gas-phase dissociation SiCl3(OSiMe3) → SiCl2(OSiMe3) + Cl | B2GP-PLYP-D3(BJ)//ωB97X-D3(BJ) (remark: not checked against measurements) | bond dissociation energy at 0 K: 4.75 eV
unimolecular decomposition of SiHF₃(g) to SiF₃(g) and H(g) | r2SCAN-D4//ωB97X-D3(BJ) (remark: not checked against measurements) | bond dissociation energy at 0 K: 4.04 eV
unimolecular decomposition of NbOF₃(g) to NbF₃(g) and O(g) | r2SCAN-D4//ωB97X-D3(BJ) (remark: not checked against measurements; a ground state's spin is unsure) | bond dissociation energy at 0 K: 7.92 eV
dissociation of gaseous GeF₃(OH) into GeF₃ and OH | PBE0-D3(BJ)//ωB97X-D3(BJ) (remark: not checked against measurements) | bond dissociation energy at 0 K: 4.24 eV
gas-phase dissociation NEtMe → C2H5 + NMe, parent molecule: ethylmethylaminyl radical | CCSD(T)//ωB97X-D3(BJ) (remark: not checked against measurements) | bond dissociation energy at 0 K: 3.08 eV
the gas-phase dissociation NiF(dmap) → NiF + dmap, dmap: 1-dimethylamino-2-propoxo | PBE0-D3(BJ)//ωB97X-D3(BJ) (remark: not checked against measurements) | bond dissociation energy at 0 K: 4.54 eV
gas-phase dissociation Zn(allyl)Cl → Zn(allyl) + Cl | B2GP-PLYP-D3(BJ)//ωB97X-D3(BJ) (remark: not checked against measurements) | bond dissociation energy at 0 K: 4.49 eV
unimolecular decomposition of Ta(O)H₂(g) to Ta(O)H(g) and H(g) | ωB97M-V//ωB97X-D3(BJ) (remark: not checked against measurements; a ground state's spin is unsure) | bond dissociation energy at 0 K: 3.33 eV